Crystal; System; Theory; Remark; Result; experiment
Ta5Si3 on Si(111), with segregated O; -; DFT (r2SCAN); -; interfacial energy 0.59 J/m2; -
film of hexagonal GaS(0001) on tetragonal KAgO(110); -; r2SCAN+rVV10; -; "work of separation (WoS) 0.26 J/m2; shortest distance across the interface 3.26 Å; interface dipole 0.79 eV"; -
rhombohedral SnSb2Te4(0001) covered by cubic LaSe(100); -; r2SCAN+rVV10 with HSE06 band edges; this method failed a lab check: a barrier's change between two metals on one substrate; "Schottky barrier to the conduction band -0.40 eV; Schottky barrier to the valence band 0.62 eV"; -
tetragonal ZrO2(100) grown on cubic SrMnO3(100); -; r2SCAN+rVV10 with HSE06 band edges; -; "valence band offset of ZrO2 with respect to SrMnO3 -1.03 eV; conduction band offset of ZrO2 with respect to SrMnO3 2.71 eV"; -
Al0.25Ga0.75N/GaN on Mg0.125Zn0.875O(0001); -; HSE06 with spin–orbit coupling; -; "conduction band offset of GaN with respect to Al0.25Ga0.75N -0.273 eV; calculated band gap of Al0.25Ga0.75N 3.440 eV; calculated band gap of GaN 3.029 eV"; the interface of GaN with Al0.25Ga0.75N: conduction band offset = 0.36 eV (in size)
junction between ZnxMg1−xS (x = 0.1875) and ZnSe1−xTex (x = 0.1875) on a (001) GaAs substrate; -; HSE06 with spin–orbit coupling; -; "conduction band offset of ZnSe0.8125Te0.1875 with respect to Zn0.1875Mg0.8125S -0.350 eV; valence band offset of Zn0.1875Mg0.8125S with respect to ZnSe0.8125Te0.1875 -1.803 eV; calculated band gap of Zn0.1875Mg0.8125S 4.159 eV; calculated band gap of ZnSe0.8125Te0.1875 2.006 eV"; -
film of monoclinic TiS3(001) on cubic AlSb(110); -; r2SCAN+rVV10; -; "work of separation (WoS) 0.35 J/m2; shortest distance across the interface 2.25 Å; interface dipole 0.88 eV"; -
Mo(110) bonded to Mo-terminated SrMoO3(001) (cubic perovskite structure); -; r2SCAN+rVV10; -; "interfacial cleavage energy 3.26 J/m2; metal–substrate work of adhesion W_a (not exceeding 2σ_metal) 3.26 J/m2; equilibrium contact angle 92 °; interfacial distance 1.88 Å"; -
untwinned (type-A) CoSi2(111)/Si(111) heterointerface with Bi atoms occupying Si sites; 1.95×10¹⁴ cm⁻²; DFT (r2SCAN); "the contact is strongly strained; an idealized interface; this method failed its lab check"; "substitutional impurity energy in the bulk of the silicon, referenced to the principal interfacial site 0.49 eV; relative energy ΔE (Si site, Si atomic layer 6, main interface site = 0) 0.41 eV; site energy when replacing a host atom in the third silicon atomic layer, with the main interface site taken as zero 0.17 eV; energy difference ΔE (substitutional site in the 2nd Si atomic plane minus main interfacial site) 0.06 eV; site energy w.r.t. the main interface site (substitutional, 1st Si atomic layer) 0.00 eV; energy for Si-site substitution in the CoSi2 interior with respect to the main interfacial site 1.65 eV"; -
zinc-blende BeTe(100) grown on tetragonal ZnGeAs2(100), fit 2; -; hybrid DFT (HSE06); not checked against measurements; "valence band offset of BeTe with respect to ZnGeAs2 0.07 eV; conduction band offset of BeTe with respect to ZnGeAs2 1.40 eV"; -
Pt3Si on Ge(111); -; DFT (r2SCAN); -; interfacial energy -0.10 J/m2; -
Ta2Si on BAs(110); -; DFT (r2SCAN); -; interfacial energy 1.65 J/m2; -
Nb(110) bonded to Y2O3(110) (bixbyite structure); -; r2SCAN+rVV10 with HSE06 band edges; -; Schottky barrier to the conduction band 1.71 eV; -
crystalline ReRu/amorphous HfO2, interfacial oxygen 7 nm⁻²; -; r2SCAN with HSE06 band edges; "a learned potential made the glass; doubtful"; Schottky barrier to the valence band 2.689 eV; -
La_Ti substitutional defect at the Si(001)/C49-TiSi2(010) interface; 1.69×10¹⁴ cm⁻²; hybrid DFT (HSE06); "a lone dopant may differ; an idealized interface; the same calculation in r2SCAN failed its lab check"; dopant-induced shift of the electron Schottky barrier -0.04 eV; -
I4/mcm Fe2B(101) on I4/mcm BaTe2(112); -; r2SCAN+rVV10; -; "shortest distance across the interface 2.50 Å; interface dipole 0.68 eV"; -
film of orthorhombic ZnSb(100) on cubic MgS(100); -; r2SCAN+rVV10; -; "work of separation (WoS) 0.23 J/m2; shortest distance across the interface 3.17 Å; interface dipole 0.01 eV"; -
junction between BaZrxSn1−xO3 (x = 0.5) and SrZrO3 on a (001) BaZr0.5Sn0.5O3 substrate; -; a dielectric-dependent hybrid with spin–orbit coupling; this method failed a lab check: barrier for electrons; conduction band offset of SrZrO3 with respect to BaZr0.5Sn0.5O3 -0.590 eV; -
Lu on InAlAs2(001); -; r2SCAN with HSE06 band edges; "this method failed a lab check: a barrier's change between two contacts on one III–V crystal; this method failed a lab check: a barrier's change between two nitrides or other such compounds on Si or Ge"; "Schottky barrier to the conduction band -0.01 eV; Schottky barrier to the valence band 1.37 eV"; -
P4/mmm FePd(100) on Fm-3m AcH2(111); -; r2SCAN+rVV10; -; "work of separation (WoS) 2.71 J/m2; shortest distance across the interface 1.75 Å; contact potential difference V_CPD 1.87 eV"; -
junction between Al0.0625Ga0.9375P0.625Sb0.375 and Ge on a (110) GaAs substrate; -; HSE06 with spin–orbit coupling; -; "valence band offset of Al0.0625Ga0.9375P0.625Sb0.375 with respect to Ge -0.354 eV; calculated band gap of Al0.0625Ga0.9375P0.625Sb0.375 1.327 eV; calculated band gap of Ge 0.711 eV"; -
pyrochlore La2Zr2O7(110) grown on cubic ZnS(110); -; r2SCAN+rVV10 with HSE06 band edges; -; "valence band offset of La2Zr2O7 with respect to ZnS -1.49 eV; conduction band offset of La2Zr2O7 with respect to ZnS 0.65 eV"; -
junction between LaAlxSc1−xO3 (x = 0.25) and LaxY1−xScO3 (x = 0.5) on a (001) GdScO3 substrate; -; a dielectric-dependent hybrid with spin–orbit coupling; this method failed a lab check: barrier for electrons; conduction band offset of La0.5Y0.5ScO3 with respect to LaAl0.25Sc0.75O3 0.012 eV; -
interfacial gallium impurity on silicon lattice sites, PtSi(001) on Si(001); 0.84×10¹⁴ cm⁻²; hybrid DFT (HSE06); "an idealized interface; the same calculation in r2SCAN failed its lab check"; "energy change on moving the impurity from bulk silicon to the interface -1.47 eV; interfacial segregation energy relative to bulk PtSi 0.06 eV; dopant energy difference (PtSi interior minus Si interior) -1.53 eV; dopant-induced shift of the electron Schottky barrier -0.01 eV"; -